DFT results

According to r2SCAN, an O atom (bonded to 1 In, 1 Ga and 2 Zn at 1.89 to 2.16 Å) in amorphous In-Ga-Zn-O (In:Ga:Zn = 1:1:2) (pristine structure from quench run 5) (remark: such values missed their lab check; a learned potential made the glass) has a C_Q (e²qQ/h) of ¹⁷O of -2.45 MHz and an EFG tensor asymmetry of 0.05.